Computed values

compound; space group; method; result
Mg3W2O10; P-1; r²SCAN+U; "density 5.89 g/cm³; energy above competing phases 74 meV/atom; states at Fermi level 0.13 per eV per atom"
CaMgIrCu3; R3m, No. 160; DFT-r2SCAN; "density 7.93 g/cm³; energy above competing phases 3 meV/atom; cohesive energy 4.01 eV/atom; states at Fermi level 0.36 per eV per atom"
DyMnGa; P-62m, No. 189; DFT-r2SCAN; "density 7.77 g/cm³; energy above competing phases -21 meV/atom; states at Fermi level 0.27 per eV per atom"
B9C2N9; Pm, No. 6; DFT-r2SCAN; "density 2.21 g/cm³; energy above competing phases 53 meV/atom; cohesive energy 6.87 eV/atom"
RhBiSb; P2_1/c, No. 14; DFT-r2SCAN; "density 10.21 g/cm³; energy above competing phases -11 meV/atom; cohesive energy 3.80 eV/atom; states at Fermi level 0.09 per eV per atom"
SrYSi2Te6; R3; r²SCAN+rVV10; "density 4.89 g/cm³; energy above competing phases 100 meV/atom; cohesive energy 3.88 eV/atom; states at Fermi level 0.75 per eV per atom"
TlCu2Se2; I4/mmm, No. 139; DFT-r2SCAN; "density 7.64 g/cm³; cohesive energy 3.30 eV/atom; states at Fermi level 0.441 per eV per atom"
Zr5Sb4; P6_3/mcm, No. 193; DFT-PBEsol; "density 8.09 g/cm³; energy above competing phases 40 meV/atom; states at Fermi level 0.69 per eV per atom"